Calculated properties

the gas-phase protolysis Sc(Me-amd)Cp2 + HCl → Sc(Me-amd)CpCl + CpH (Me-amd: N,N'-dimethylacetamidinate) was studied in r2SCAN-D4//ωB97X-D3(BJ) (remark: the same calculation in ωB97M-V missed its lab check on activation energies; a lower saddle may exist), where its ΔH‡(298 K) relative to separated reactants on the singlet surface equals 11.3 kJ mol⁻¹.
A titanium–oxygen defect pair (Ti_Si–O_i) in 4H-SiC in P63mc (4H polytype, charge -1, spin 1/2, on the quasi-cubic site of Si, about Cs symmetry, nucleus: Si with 4 C at 1.84 to 1.91 Å, 2.97 Å from the atom with the most spin, mean of 2 alike) was studied in r2SCAN on HSE06 geometries (remark: this charge is never the stable one; sensitive to the k-mesh), where its spin density integrated over the atom's Voronoi cell equals 0.057 electrons.
gaseous GeF2Br (name: bromodifluorogermyl radical) was studied in G0W0@ωB97X-D3(BJ)//ωB97X-D3(BJ) (remark: not checked against measurements), where its ionisation energy of occupied level 1, counted from the highest, degenerate levels grouped equals 10.5 eV, its ionisation energy of occupied level 2, counted from the highest, degenerate levels grouped equals 11.9 eV, its ionisation energy of occupied level 3, counted from the highest, degenerate levels grouped equals 12.1 eV, its ionisation energy of occupied level 4, counted from the highest, degenerate levels grouped equals 13.8 eV, its ionisation energy of occupied level 5, counted from the highest, degenerate levels grouped equals 14.5 eV and its ionisation energy of occupied level 6, counted from the highest, degenerate levels grouped equals 15.1 eV.
The etch step *Ga + *NH + HF(g) + H2O(g) → *Ga-F + *NH-H + H2O(g) (HF splitting its H-F bond over Ga and NH, with H2O as the proton's relay) on (NH2 + H)/GaN(10-10) (1 NH2 per top Ga site, 1 H per top N site) (computational cell spanning 0.99 nm² in the surface plane) was studied in r2SCAN+rVV10 (remark: not checked against measurements; a better way to the gas may need less; a lower path may exist), where its max(E_later − E_earlier) over all pairs of states on the reaction pathway, desorption included equals 3.09 eV.
Within HSE06, Ga migration by the interstitial mechanism in CaF2 in Fm-3m (path: the lowest for long-range travel, charge +3) (remark: depends on the cell's size; not checked against measurements) is found to have a migration energy of 1.63 eV, a ΔV_m (> 0 if the migration barrier rises under compression) of 14.0 Å^3, a dE_m/dε for in-plane biaxial strain, (001) plane (ε > 0 in tension, min. over orientations) of -168 meV/%, a highest slope of migration energy vs. tensile biaxial strain in the (001) plane among hop orientations of -56 meV/%, a lowest (signed) strain coefficient of the migration energy among orientations, under uniaxial tension along [110] of -174 meV/% and a max. dE_m/dε over orientations (uniaxial stress ∥ [110], tensile ε > 0) of 87 meV/%.
Within harmonic transition-state theory on RPBE//rev-vdW-DF2, the reaction AlCpCl* → AlCl* + (Cp)* on Al-terminated D023-ZrAl3(110) is found to have a log10 k_fwd (s⁻¹) at 200 °C of 9.3, a log10 k_fwd (s⁻¹) at 300 °C of 9.8, a log10 k_fwd (s⁻¹) at 400 °C of 10.2 and a log10 of the reverse reaction rate per site in s⁻¹ at unit coverages and 300 °C of 10.1.
Within harmonic transition-state theory on optB88-vdW//rev-vdW-DF2, BH3* dissociation to BH2* + H* on O/Ru(0001) with 11.8 O atoms/nm² (1.02 nm² of surface per periodic cell) (remark: the same calculation in rev-vdW-DF2 missed its lab check on clean surfaces' barriers) is found to have a log10 k_fwd (s⁻¹) at 200 °C of 11.9, a log10 k_fwd (s⁻¹) at 300 °C of 12.1, a log10 k_fwd (s⁻¹) at 400 °C of 12.3 and a log10 of the reverse reaction rate per site in s⁻¹ at unit coverages and 300 °C of 11.5.
Within r²SCAN, an yttrium–hydrogen defect pair (Y_Ge–H_i) in alpha-quartz GeO2 (charge 0, C1 symmetry, local vibrational mode: the 4th highest of 4, mostly of atoms other than the defect's H, in a phonon gap) is found to have a modal KE fraction (O neighbour, 0.98 Å from defect H) of 0.67, a fraction of the mode's kinetic energy on a nearby Y atom of 0.07, a fraction of the mode's kinetic energy on a nearby Ge atom of 0.06 and a KE(defect H)/KE(mode) of 0.04.
Within ωB97M-V//r2SCAN+rVV10, SiHMe3 adsorbed on Ge(100)-(2×1), with one OH and one H on each dimer, and every OH on the same side of the row (coverage 0.78 per nm², intact) (remark: not checked against measurements; at best metastable, as a reacted form is lower in r2SCAN+rVV10) is found to have a ΔE_ads (negative means binding) of -0.43 eV.
Within r2SCAN+rVV10, the band of the skeletal bend at N bonded to two C and Si (mixed with the skeletal bend at Si bonded to two C, N and O; one mode per cell) at the reacting site before the step O-H* + O-SiMe2(NMe2)* → (O)2SiMe2* + HNMe2 (earlier: SiMe2(NMe2)2 binds at O-H and loses NMe2 as HNMe2) on amorphous InGaZnO4 surface model (OH coverage = 6.9 nm⁻²) (cell covering 1.2 square nanometres) (remark: not checked against measurements; one small patch, and a learned potential made the glass) is found to have an out-of-plane IR intensity per cell of 4.6 km/mol.
An O atom (bonded to 4 In; 2.85 Å from the defect) at interstitial H (charge -1; as H on metal; nearest metals In at 1.8 Å, In at 2.6 Å, In at 2.9 Å, In at 3.0 Å and In at 3.1 Å) in In-Ga-Zn oxide (amorphous, 10:1:1 metal atomic ratio) was studied in HSE06 on r2SCAN geometries (remark: such values missed their lab check; a learned potential made the glass; the structure isn't a minimum in HSE06; usually not the lowest form at this charge), where its nuclear quadrupole coupling constant C_Q of ¹⁷O equals 3.54 MHz.
Within PBEsol at r2SCAN's lattice, B on Be's site next to interstitial H in wurtzite BeO in P63mc (charge 0, Cs symmetry, local vibrational mode: the highest of 3, mainly a stretch of B-H) is found to have a wave number within the harmonic approximation of 2861 cm⁻¹.
An O atom (bonded to 2 In and 1 Ga; 3.05 Å from the defect) at interstitial H (charge -1; as a hydroxyl; nearest metals Ga at 2.5 Å, Ga at 2.6 Å, In at 2.9 Å, In at 3.1 Å and Ga at 3.3 Å) in a-InGaO (In:Ga = 1:2) was studied in LAK on r2SCAN geometries (remark: such values missed their lab check; a learned potential made the glass; it may ionize in a larger cell; metals trap two of the electrons, and in HSE06 such forms are almost never as stable as charge +1), where its nuclear quadrupole coupling constant C_Q of ¹⁷O equals -4.21 MHz.
An O atom (bonded to 3 Ga; 2.34 Å from the defect) at an O vacancy with one H 3.0 Å away (charge -1; as H on metal; the missing O was bonded to 3 Ga; the metals nearest to the vacant site are Ga at 1.5 Å, Ga at 1.8 Å, Ga at 2.3 Å, Ga at 3.2 Å and Ga at 3.5 Å) in Ga2O3 in the amorphous state was studied in LAK on r2SCAN geometries (remark: such values missed their lab check; a learned potential made the glass; metals trap two of the electrons), where its nuclear quadrupole coupling constant C_Q of ¹⁷O equals 6.07 MHz.
The reaction Mn* + Cl* + H(Me2amd)(g) → Mn(Me2amd)* + HCl(g) (Me2amd = N,N'-dimethylacetamidinate) at a top Mn atom (originally bonded to 5 Cl) on MnCl2(10-14) (1.58 nm² cell) was studied in ωB97M-V//r2SCAN+rVV10 (remark: not checked against measurements), where its reaction energy of the ligand's uptake equals 0.42 eV.
Within rev-vdW-DF2, an ordered monolayer of the thiol C11H25NS (R-SH → RS* + ½ H2, R = 11-aminoundecyl) on bare (100)-oriented TiN surface (areal density 3.2 nm⁻², 2-molecule supercell) (remark: this kind of calculation missed its lab check; such changes were mostly too negative) is found to have a WF shift vs. uncoated substrate of -0.15 eV.
Within HSE06, polar orthorhombic (Pca21) HfO2 with Se on 6.25% of the anion sites (stress-free, Hf32O60Se4 cell) is found to have a direction-averaged clamped-strain static permittivity of 24.0, a κ along the long axis a (static, fixed strain) of 23.0, a constant-strain static dielectric constant, b-axis component of 23.9 and an ε_c at fixed strain (static, polar axis) of 25.2.
Within LAK on r2SCAN geometries, a Ga atom (bonded to 5 O; 2.45 Å from the defect) at an O vacancy holding two H (charge +2; as one H on metal and a hydroxyl; the missing O was bonded to 1 In, 1 Ga and 2 Zn; nearest metals Zn at 1.9 Å, Zn at 2.0 Å, Ga at 2.2 Å, In at 2.4 Å and Ga at 3.5 Å) in In-Ga-Zn oxide (amorphous, 1:4:1 metal atomic ratio) (remark: such values missed their lab check; a learned potential made the glass; the structure isn't a minimum in HSE06) is found to have a ⁷¹Ga C_Q of 19.9 MHz.
The Cl–vacancy complex in V in Im-3m (Cl coordinated by 10 V) was studied in r2SCAN+rVV10 on rescaled r2SCAN geometries (remark: not checked against measurements; run without spin, though r2SCAN would give the crystal moments), where its interstitial Cl–vacancy binding energy without zero-point correction (positive = attractive) equals 2.48 eV and its E_b(Cl–vacancy) for interstitial Cl (positive = bound, incl. r²SCAN ZPE) equals 2.53 eV.
Within HSE06, a calcium–lithium defect pair (Ca_Hf–Li_i) in monoclinic HfO2 (most favourable atomic arrangement for each defect charge) (remark: not checked against measurements) is found to have a ΔV_rel (q = -1, E_F = E_V) of 9.0 Å^3, a relaxation volume for q = -1, E_F at the CBM of 8.9 Å^3, a formation energy shift per percent of tensile biaxial (001) strain, q = -1, at E_F = E_V of -191 meV/% and a formation energy strain slope, uniaxial tension ∥ [100], q = -1, E_F − E_VBM = 0 of -120 meV/%.
Within r²SCAN, an As_2O≡Ga• centre near the interface of Al2O3 on cation-terminated In0.5Ga0.5As(001) (0.5 Å into the In0.5Ga0.5As from interface 2, the lower cation-terminated (001) face of In0.5Ga0.5As against Al2O3, total charge 0, reaction: among the atoms of Ga-H + H′2, a step that breaks In-H and H-H and forms Ga-H, In-O and H-H) (remark: one path at one site in one model; a more direct path may be much lower; the reactants have a lower arrangement; not checked against measurements) is found to have an energy barrier from the initial state to the transition state of 0.22 eV.
Osmium substituting for aluminum (Os_Al) in wurtzite AlN (charge -1, spin 1, about C3v symmetry, nucleus: Os with 4 N at 2.11 to 2.17 Å, part of the defect and with the most spin) was studied in HSE06 (remark: transition-metal guests' couplings missed their lab check; much of the isotropic part may be the PAW potential's error; the PAW potential made test molecules' isotropic parts too large; the orbital term is left out, and may be large; the isotropic part lacks core polarization; in a test radical the isotropic part was over 25% off the all-electron value), where its A_iso(¹⁸⁹Os) equals -184 MHz.
Within rev-vdW-DF2, Sb2Te3 in R-3m (tetradymite structure, in tension along [0001], other stresses relaxed) (remark: not checked against measurements) is found to have a nominal tensile strain at the stress maximum of 11 %.
the aqueous cleavage of the Ge-Ge bond of Ge(GeH3)(OH)2-GeH3 (a cluster model of germanium) by HF with HCl (3 further explicit waters, etchant at 1 mol/L, its parts already together, associative path) was studied in LC-ωPBE-D3(BJ)/SMD//B3LYP-D4 (remark: this method missed its lab check), where its G(reactant complex) − G(separated reactants) at 25 °C equals 1.9 kJ mol⁻¹.